At the r²SCAN+rVV10 with HSE06 band edges level, Mn_Cd in rhombohedral ordered CdTe0.75Se0.25 [R3m] (at (0, 0, 0.74) on Wyckoff site 3a, growth optimized to form this defect) shows a formation energy with Fermi level at valence band top (charge 0) of 0.27 eV.
According to HSE, the (Sr_La–Sr_La) defect complex in rhombohedral perovskite LaAlO3 (remark: the host may rearrange around Sr_La–Sr_La(+1)) has a transition level above valence band (+1/0) of 0.12 eV and a transition level below conduction band (+1/0) of 5.35 eV.